Computed values

According to rev-vdW-DF2, subsurface interstitial O under the ferromagnetic Ni(111) surface (2.1 O atoms/nm², most stable site 2.15 to 4.3 Å deep) (remark: this method missed its lab check on pure metals) has an energy of absorption of oxygen with respect to gaseous H2O minus H2 (negative when exothermic) of 2.74 eV and an energy relative to the O adatom of 2.84 eV.
At the RPBE//r2SCAN+rVV10 level, the reaction Al(OCH3)3* → Al vacancy + Al(OCH3)3(g) at a top Al atom (originally bonded to 3 O and 3 F) on α-Al2O3(0001) slab with a fluorinated surface holding 15.3 F per nm² (1.37 nm² slab cell) (remark: not checked against measurements; a state may be metastable) shows an E_des of the etch product of 1.93 eV.
At the r2SCAN+rVV10 level, the reaction aniline → NHPh* + H* (by N-H scission) on Co(0001) slab carrying a complete H adlayer in the fcc hollows (in-plane cell area 0.84 nm²) (remark: not checked against measurements) shows a ΔE, separated reactants → adsorbed products of 1.26 eV.
At the LAK on r2SCAN geometries level, an O atom (bonded to 1 In and 3 Zn at 2.01 to 2.16 Å) in a-InZnO (In:Zn = 1:3) (quenched, defect-free, sample ID 1) (remark: such values missed their lab check; a learned potential made the glass) shows an oxygen-17 quadrupolar coupling C_Q of 1.95 MHz.
According to r2SCAN+rVV10, an isolated slab with 3 metal-atom layers built from bulk ferroelectric Pca21 Hf0.5Zr0.5O2 in the (111) orientation (polar axis c, Hf and Zr in alternate planes, in-plane lattice relaxed, with areas as cut, bare) (remark: not checked against measurements) has a mean M–(μ_2-O) bond distance on the face with positive bound charge of 2.02 angstrom, an average net atomic charge (Bader) of oxygen with 2 cation neighbors at the polarization's positive face of -1.28 e, a mean M–(μ_3-O) bond distance on the face with positive bound charge of 2.15 angstrom, an average net atomic charge (Bader) of oxygen with 3 cation neighbors at the polarization's positive face of -1.34 e, a mean M–(μ_4-O) bond distance on the face with positive bound charge of 2.17 angstrom and an average net atomic charge (Bader) of oxygen with 4 cation neighbors at the polarization's positive face of -1.34 e.
According to HISS, an N dangling bond (backed by three Ga) with added H near the interface of SiO2 on the polar faces of Al0.25Ga0.75N (N-face Al0.25Ga0.75N(000-1)/SiO2, interface no. 2, 1.1 Å on the Al0.25Ga0.75N side) (remark: one site in one model; a lower structure may be missing; not checked against measurements) has a passivation reaction energy Er (products minus reactants) using H2 molecules as the reference, with the Fermi level halfway between the Al0.25Ga0.75N band edges of -2.41 eV.
According to RPBE, hexagonal LuCd2 in P6/mmm (remark: not checked against measurements; the phonons aren't converged; the lattice has imaginary phonons at 295 K in one or more functionals) has a dimensionless electron–phonon coupling λel-ph of 0.443, a transport electron-phonon coupling constant λtr along a of 0.437, a λtr along the c axis of 0.581 and an ω_log of 7.80 meV.
According to B2GP-PLYP-D3(BJ)//ωB97X-D3(BJ), the unimolecular gas-phase decomposition of Pd(PF3)2 to Pd(PF3) + PF3 (remark: not checked against measurements) has a bond dissociation energy at 0 K of 1.38 eV.